At the r2SCAN meta-GGA level, ZrNiAl (P-62m) shows a shear modulus of 77 GPa and a Young's modulus of 198 GPa.
At the r2SCAN+U level, NbV3O8 (Amm2) shows an energy of formation of -2.64 eV per atom.
According to Meep, on r2SCAN with the gap of HSE06, rhombohedral BiSb$_{3}$Te$_{6}$ (No. 160) has a wire-grid extinction ratio at 193 nm of 12.2 dB and a wire-grid transmittance at 193 nm of 24 %.
At the r2SCAN meta-GGA level, trigonal Sr$_{4}$V$_{2}$O$_{9}$ (No. 165) shows a net moment of 0.00 μB per atom.
At the r2SCAN meta-GGA level, Ti2SnO6 (P-31m) shows a volume of 10.8 Å³ per atom.
At the HSE06 hybrid DFT level, BaZnOSe (Cmcm) shows a net moment of 0.00 μB per atom.
According to r2SCAN meta-GGA, orthorhombic Sr$_{2}$W$_{2}$N$_{5}$ (No. 46) has a density of 7.75 g/cm³, an energy above competing phases of 49 meV/atom, a cohesive energy of 5.75 eV/atom and a states at Fermi level of 0.33 per eV per atom.
At the r2SCAN meta-GGA level, SbCl2F (P21/c) shows a shear modulus of 6 GPa and a Young's modulus of 14 GPa.
At the r2SCAN meta-GGA level, orthorhombic C$_{4}$N$_{4}$Te (No. 19) shows an energy of formation of 0.53 eV per atom.
At the r2SCAN meta-GGA level, orthorhombic Pr$_{2}$Ir$_{3}$Al$_{9}$ (No. 63) shows a shear modulus of 88 GPa and a Young's modulus of 216 GPa.
According to r2SCAN meta-GGA, orthorhombic MgSnAsP (No. 24) has a density of 3.93 g/cm³, an energy above competing phases of 3 meV/atom and a cohesive energy of 3.22 eV/atom.
According to r2SCAN meta-GGA, ScNb2O6 (P42/mnm) has a density of 5.07 g/cm³, an energy above competing phases of 50 meV/atom, a cohesive energy of 6.89 eV/atom and a states at Fermi level of 0.22 per eV per atom.
At the AMSET (on r2SCAN's bands) level, rhombohedral Ba$_{4}$PtO$_{6}$ (No. 167) shows a mobility of electrons in the photodiode of 2.9 cm²/(V s) and a mobility of holes in the photodiode of 1.9 cm²/(V s).
At the r2SCAN meta-GGA level, the (10-11) hexagonal CaCd$_{4}$O$_{5}$ surface (No. 187) shows a surface energy of 0.90 J/m².
According to the RPA on the rivals' mixture (on r2SCAN's orbitals), CaTaN2 (R-3m) has an energy above the rivals' mixture by the RPA of 21 meV per atom.
At the r2SCAN, for the best-conducting or the mean polarisation level, orthorhombic Sc$_{3}$Rh$_{2}$Ga$_{9}$ (No. 71) (remark: above a zero of ε1 at 0.64 eV that is too damped to count) shows an energy of the lowest plasmon for the best-conducting or the mean polarisation of 15.19 eV.
According to r2SCAN meta-GGA, the (1 1 4) tetragonal strontium digermanide surface (No. 141) has a surface energy of 0.61 J/m².
At the r2SCAN+rVV10 level, tetragonal Rb$_{2}$CdSiSe$_{4}$ (No. 121) shows a net moment of 0.00 μB per atom.
At the r2SCAN+U level, monoclinic ZnMnSi$_{2}$O$_{6}$ (No. 14) (remark: the magnetic order is undecided) shows a net moment of 0.00 μB per atom.
At the HSE06 hybrid DFT level, sulvanite-type copper tantalum sulfide shows a lattice thermal conductivity along a at 300 K by the Boltzmann equation in HSE06 of 4.75 W/(m K), a lattice thermal conductivity along b at 300 K by the Boltzmann equation in HSE06 of 4.75 W/(m K), a lattice thermal conductivity along c at 300 K by the Boltzmann equation in HSE06 of 4.75 W/(m K), a free path beyond which half of the heat is carried at 300 K by the Boltzmann equation in HSE06 of 129.4 nm, a mean lattice thermal conductivity with one isotope of each element at 300 K by the Boltzmann equation in HSE06 of 4.78 W/(m K) and a share of the heat-carrying phonons' scattering that is by four-phonon collisions at 300 K by the Boltzmann equation in HSE06 of 14.2 %.
According to r2SCAN meta-GGA, the (1 6 0) orthorhombic Y$_{2}$Pt$_{8}$B surface (No. 38) has a work function of 4.44 eV.
At the r2SCAN meta-GGA level, Pd2Sn (Pnma) shows an energy of formation of -0.53 eV per atom.
According to r2SCAN with independent particles and HSE06's gap, where absorption reaches 1 per μm, dolomite-type SrSn(BO$_{3}$)$_{2}$ (No. 148) (remark: by direct transitions alone, 0.55 eV above the indirect gap) has a photon energy at which absorption reaches 1 per μm of 6.35 eV.
At the r2SCAN+rVV10 level, YCo2Ge2 (I4/mmm) shows a chroma C* of 3, a lightness L* of 71, a redness a* of 3, a yellowness b* of -1, a least plasma energy over polarisations of 2.52 eV and a ratio of the second-greatest to the greatest of the three principal plasma energies of 0.87.